the pre-reaction complex of the gas-phase protolysis SnCl₂ + N₂H₄ → Sn(NH₂NH)Cl + HCl (multiplicity = 1) was studied in ωB97X-D3(BJ), where its H-Cl distance (bond that the reaction forms) equals 2.55 Å and its H-Cl Mayer bond order (bond that the reaction forms) equals 0.06.
the pre-reaction complex of the gas-phase protolysis RhCl(CO)₂ + H₂O₂ → Rh(OOH)(CO)₂ + HCl (multiplicity = 1) was studied in ωB97X-D3(BJ), where its H-Cl distance (bond that the reaction forms) equals 2.13 Å and its H-Cl Mayer bond order (bond that the reaction forms) equals 0.13.
Within ωB97X-D3(BJ), the saddle point for the gas-phase ZnCl₂ + HI → ZnClI + HCl protonolysis reaction (reaction path with spin multiplicity 1) is found to have a H-Cl distance (forming bond) of 1.70 Å and a H-Cl Mayer bond order (forming bond) of 0.32.
the saddle point for the gas-phase BCl₃ + CH₃OH → BCl₂OCH₃ + HCl protonolysis reaction (reaction path with spin multiplicity 1) was studied in ωB97X-D3(BJ), where its H-Cl distance (forming bond) equals 1.55 Å and its H-Cl Mayer bond order (forming bond) equals 0.53.
Within ωB97X-D3(BJ), the transition state of the gas-phase protolysis WOCl4 + (CH3)3CNH2 → WO((CH3)3CNH)Cl3 + HCl (singlet path) is found to have a H-Cl distance (forming bond) of 1.40 Å and a H-Cl Mayer bond order (forming bond) of 0.72.
the reactant complex of the gas-phase reaction WCl5 + Si(OH)(CH3)(OSiH3)2 → W(OSi(CH3)(OSiH3)2)Cl4 + HCl (doublet; second reactant: a molecular model of a silanol beside a methyl; surface modeled: a low-k organosilicate) was studied in ωB97X-D3(BJ), where its H-Cl distance (bond that the reaction forms) equals 2.67 Å and its H-Cl Mayer bond order (bond that the reaction forms) equals 0.02.
Within ωB97X-D3(BJ), the transition state of the gas-phase protolysis WCl5 + (CH3)2NNH2 → W(CH3N(CH3)NH)Cl4 + HCl (doublet path) is found to have a H-Cl distance (forming bond) of 1.47 Å and a H-Cl Mayer bond order (forming bond) of 0.63.
the product-complex minimum on the gas-phase potential energy surface for the protolysis SiCl(CH₃)₃ + N₂H₄ → Si(CH₃)₃(NHNH₂) + HCl (multiplicity = 1) was studied in ωB97X-D3(BJ), where its H-Cl distance (bond that the reaction forms) equals 1.69 Å and its H-Cl Mayer bond order (bond that the reaction forms) equals 0.47.